DFT results

Formula  Space group  System  Method  Remark  Transverse strain perpendicular to the loading direction and to [1-10] at 12.5% tensile strain [%]  Transverse strain perpendicular to the loading direction and to [1-10] at 15% tensile strain [%]  Transverse strain perpendicular to the loading direction and to [1-10] at 17.5% tensile strain [%]  Transverse strain perpendicular to the loading direction and to [1-10] at 18.8% tensile strain [%]  Transverse strain perpendicular to the loading direction and to [1-10] at 20% tensile strain [%]
Ge  #227  ordered substitutional alloy with Bi occupying 1/16 of the Ge sites, neutral Ge15Bi supercell, space group F-43m, uniaxial tension along [111], all other stress components relaxed  r2SCAN meta-GGA  the structure may change to another form before the highest stress  -1.5  -2.1  -2.2  -2.3  -2.3